Calculated properties

Q: What does BEEF-vdW on rescaled rev-vdW-DF2 geometries give for silicon in-diffusion at Nb(110) (Si at 1.6 atoms/nm², initial state the most stable surface site, final state the most stable site 2.15–4.3 Å beneath the surface) (remark: not checked against measurements; a lower route may have been missed; the saddle leads to a state with a displaced host atom)?
A: The overall barrier (without zero-point energy) is 3.44 eV.

Task: estimate the RPBE//r²SCAN+rVV10 result for the etch reaction MgO(s) + 2 HCl(g) + en(g) → MgCl2(en)(g) + H2O(g) (en = ethylenediamine) of solid MgO (Fm-3m) (remark: only r2SCAN+rVV10 has a lab check's verdict).
Answer: overall reaction energy per atom removed -1.18 eV

Task: estimate the r²SCAN molecular dynamics result for one impact of a neutral 25 eV Ar atom on fluorinated monoclinic HfO2(-111), with 18.3 F per nm² (incident at 30° from the normal, on a line that passes 1.02 Å from F 1.2 Å above the top and 1.97 Å from F 1.0 Å above the top, slab at 0 K, depths below the host's highest atom, negative above it) (remark: one trajectory, not a mean).
Answer: distance from the projectile to its nearest atom (at 33.1 fs) 1.96 Å, distance from the projectile to its nearest atom (at 43.4 fs) 1.82 Å, distance from the projectile to its nearest atom (at 79.5 fs) 2.49 Å, distance from the projectile to its nearest atom (at 95.4 fs) 2.60 Å, distance from the projectile to its nearest atom (at 112 fs) 2.78 Å and distance from the projectile to its nearest atom (at 145.5 fs) 3.57 Å

Q: What does DD-r²SCAN give for Hf on Si's site next to a vacancy of N in beta-Si3N4 (P63/m) (on the N site with 3 Si neighbours at a mean 1.73 Å, net spin 0 μB at charge -1 and 1 μB at charge -2, in a metastable form at charge -2) (remark: such values missed their lab check)?
A: The emission width at 0 K (electron capture at charge -1) is 0.51 eV and the emission width at 0 K (hole capture at charge -2) is 0.52 eV.

Task: estimate the HSE06 hybrid DFT result for a vacant O site with 2 fluorine atoms introduced, located close to where amorphous Al2O3 meets the (001) face of bixbyite In2O3 (in the amorphous Al2O3, 1.9 Å away from interface 1) (remark: one site in one model; includes a wider rearrangement of the stack; a lower structure may be missing; not checked against measurements).
Answer: binding energy (positive if bound) relative to 2 separate atoms of interstitial F 5.2 Å into the amorphous Al2O3 (Fermi level at the VBM of bixbyite In2O3) 1.19 eV

Q: What does HSE06+D3(BJ) + transition-state theory with a kT/h prefactor give for an O dangling bond (backed by three Hf) near the interface of amorphous HfO2 on monolayer MoS2 (1.4 Å into the amorphous HfO2 from interface 2, total charge 0, reaction: O-H + H′2 → O-H′ + HH′) (remark: one path at one site in one model; more than one step, with one saddle converged; not checked against measurements)?
A: The log10 of the zero-point-corrected forward rate per second (at 125 °C) is 0.8, the log10 of the zero-point-corrected forward rate per second (at 400 °C) is 6.0, the log10 of the zero-point-corrected reverse rate per second (at 125 °C) is 0.8 and the log10 of the zero-point-corrected reverse rate per second (at 400 °C) is 6.0.

Task: estimate the transition-state theory with Eckart tunneling on PBE0-D3(BJ)//ωB97X-D3(BJ) result for the gas-phase ligand exchange MoCp2Cl2 + AlCl3 → MoCpCl3 + AlCpCl2 (remark: not checked against measurements; one step's saddle wasn't found in DFT; needs a change of spin, so may be far slower; another path, which needs no crossing of spins, may set the rate; the pair may be trapped as a complex).
Answer: log10 of the rate constant in cm³ molecule⁻¹ s⁻¹ (100 °C, triplet path, high-pressure limit) -20.5, log10 of the rate constant in cm³ molecule⁻¹ s⁻¹ (200 °C, triplet path, high-pressure limit) -19.3, log10 of the rate constant in cm³ molecule⁻¹ s⁻¹ (300 °C, triplet path, high-pressure limit) -18.5 and log10 of the rate constant in cm³ molecule⁻¹ s⁻¹ (400 °C, triplet path, high-pressure limit) -17.9

Q: What does r2SCAN meta-GGA give for Na on Cu's site next to Zn on Cu's site in Cu2O (Pn-3m) (charge -1)?
A: The Bader charge of O (mean over 2 atoms 1.7 Å from the defect's centre) is -1.16 e, the Bader charge of Cu (mean over 2 atoms 2.9 Å from the defect's centre) is 0.53 e, the Bader charge of Cu (mean over 2 atoms 3.0 Å from the defect's centre) is 0.51 e, the Bader charge of O (one atom 3.0 Å from the defect's centre) is -1.13 e, the Bader charge of Cu (one atom 3.1 Å from the defect's centre) is 0.52 e and the Bader charge of O (one atom 3.1 Å from the defect's centre) is -1.13 e.

Q: What does PW6B95-D3(BJ)//ωB97X-D3(BJ) give for the reactant complex of the gas-phase oxidative addition Ru(acac)2(CO) + N2H4 → Ru(acac)2(NH2)2(CO) (singlet; acac: acetylacetonate) (remark: not checked against measurements)?
A: The enthalpy at 298 K relative to the separated reactants is -129.4 kJ/mol.

Q: What does PBEsol on HSE06 geometries give for a Si vacancy (charge +1; spin moment 1 μB; 2.1 Å into the Si from the interface; nearest its centre are Si at 1.3 Å, Si at 2.0 Å and O at 2.2 Å) in a stack of SiO2 on (001)-oriented Si with 1.5% compressive biaxial strain applied (remark: atoms' shifts narrowly missed their lab check; one small model of the interface)?
A: The initial-state Si 2p binding-energy shift caused by the defect (one atom 4.0 Å from the defect's centre, the 3rd highest in value of 3 sorts there) is 0.21 eV, the initial-state Si 2p binding-energy shift caused by the defect (one atom 4.0 Å from the defect's centre, the 2nd highest in value of 3 sorts there) is 0.31 eV, the initial-state Si 2p binding-energy shift caused by the defect (one atom 4.0 Å from the defect's centre, the highest in value of 3 sorts there) is 0.40 eV and the initial-state Si 2p binding-energy shift caused by the defect (one atom 4.1 Å from the defect's centre) is 0.17 eV.

Task: estimate the optB88-vdW//rev-vdW-DF2 result for the bond-breaking step CH3CH2OH* → CH3CH2O* + H* on oxygen-precovered molybdenum (110), 10.7 O nm⁻² (cell cross-section 1.12 nm^2) (remark: the same calculation in rev-vdW-DF2 missed its lab check on clean surfaces' barriers; the layer has a lower arrangement that the search missed; any barrier to entering the layer is left out).
Answer: energy of the transition state relative to the gas-phase reactant -0.50 eV

Task: estimate the DFT (PBEsol) result for an ordered alloy with germanium at a site fraction x = 1/8 on the gallium sublattice of gallium nitride (GaN) (P6_3mc, hexagonal) (hexagonal wurtzite, P3m1-symmetric Ga7GeN8 cell with no net charge, stretched along [0001], free of lateral and shear stress).
Answer: true tensile stress (at 1% tensile strain) 2.64 GPa, true tensile stress (at 2.5% tensile strain) 6.75 GPa, true tensile stress (at 5% tensile strain) 13.3 GPa, true tensile stress (at 7.5% tensile strain) 19.1 GPa, true tensile stress (at 10% tensile strain) 23.7 GPa and true tensile stress (at 12.5% tensile strain) 26.5 GPa

Q: What does optB88-vdW//rev-vdW-DF2 give for (CH3)2NNH2(a) → CH3N(CH2)NH2(a) + H(a) on Ru(0001) precovered with 1.3 2,3-dimethylbutadiene/nm² (1.59 nm² cell, dmbd: 2,3-dimethylbutadiene) (remark: the same calculation in rev-vdW-DF2 missed its lab check on clean surfaces' barriers; the clean surface's cell may differ in width)?
A: The energy of the transition state less that on the clean surface, both relative to the gas is 0.37 eV.

Q: What does r2SCAN meta-GGA give for the 13 O atoms (those within 4 Å of the defect) at interstitial H (charge -1; as H on metal; nearest metals Ga at 1.9 Å, In at 1.9 Å, Ga at 3.0 Å, Ga at 3.2 Å and Ga at 3.3 Å) in amorphous InGaZnO_x (In/Ga/Zn molar ratio 2/3/1) (remark: not checked against measurements; a learned potential made the glass; usually not the lowest form at this charge; without the cell's charged background, about 0.2 eV higher per unit of positive charge)?
A: The mean initial-state O 1s binding-energy shift (relative to the same atoms without the defect) is -0.22 eV.

Q: What does RPBE on r²SCAN geometries give for Ge on N's site in VN (P-6m2) (remark: not checked against measurements)?
A: The solution energy (against bulk Ge and N2) is 6.88 eV.

Task: estimate the DFT (PBEsol) result for the band of the antisymmetric deformation of SiH3 bonded to O (the lower in wavenumber of 2 such; one mode per cell) at the reacting site before the step O-SiH3* + H2O → O-SiH2(OH)* + H2 (earlier: SiH3(NiPr2) binds at O-H and loses NiPr2 as HNiPr2) on amorphous InGaZnO4 with a surface OH density of 6.9 nm⁻² (supercell cross-section 1.2 nm²) (remark: not checked against measurements; one small patch, and a learned potential made the glass).
Answer: infrared intensity (per cell, field normal to the surface) 0.1 km/mol